DFT results

bare TiN (100) substrate, surface Ti atom (bonded to 5 N, and to N of the adsorbate; 0.1 Å below the adsorbate-free surface's top heavy atom) beside intact adsorbed NEt3, at a coverage of 0.86/nm² / PBEsol ΔSCF on r2SCAN+rVV10 geometries (remark: its lab check passed, but had no case like this; its calibration, in a metal, may not carry over) / core-level Ti 2p3/2 binding energy (from the Fermi level, calibrated to one measured line): 454.91 eV
pristine (001) facet of C54-type TiSi₂, surface Ti atom (bonded to 8 Si, and to Cl of the adsorbate; 0.1 Å above the adsorbate-free surface's top heavy atom; one of 2 alike) beside intact adsorbed ZrCl4, at a coverage of 0.64/nm² / RPBE ΔSCF on r2SCAN+rVV10 geometries (remark: its lab check passed, but had no case like this; the thin slab distorts; the surface is metastable, as it has a lower form; partly dissociated, with a bond stretched by over 18%; its calibration, in a metal, may not carry over) / core-level Ti 2p3/2 binding energy (from the Fermi level, calibrated to one measured line): 454.08 eV